Calculated properties

A surface Al atom (bonded to 3 O, and to F of the adsorbate; 0.4 Å above the adsorbate-free surface's top heavy atom) beside intact adsorbed SiF4 on pristine α-Al$_2$O$_3$(0001) (adsorbate coverage of 0.73 per nm²) was studied in PBEsol ΔSCF on r²SCAN+rVV10 geometries (remark: its lab check passed, but had no case like this; partly dissociated, with a bond stretched by over 18%; a bond of the surface opens), where its Al 2p3/2 core-level shift with respect to the substrate line equals 0.85 eV.